Computed values

[r²SCAN+U] CuTiO3 (P-1): density = 5.04 g/cm³, energy above competing phases = 40 meV/atom
[Boltzmann equation in r²SCAN, with Si's mass set to 73] AlSiCN (Pmn21), temperature: 300, mass of: Si, mass: 73.0: mean lattice thermal conductivity at 300 K by the Boltzmann equation in r2SCAN, with one element's mass changed = 192.71 W/(m K), lattice thermal conductivity in its best direction at 300 K by the Boltzmann equation in r2SCAN, with one element's mass changed = 234.79 W/(m K), lattice thermal conductivity in its worst direction at 300 K by the Boltzmann equation in r2SCAN, with one element's mass changed = 160.26 W/(m K), ratio of the best direction's lattice thermal conductivity to the worst's at 300 K by the Boltzmann equation in r2SCAN, with one element's mass changed = 1.47, mean lattice thermal conductivity with one isotope of each element at 300 K by the Boltzmann equation in r2SCAN, with one element's mass changed = 211.12 W/(m K), mean width of the phonons, as a share of their frequency, at 300 K by the Boltzmann equation in r2SCAN, with one element's mass changed = 0.20 %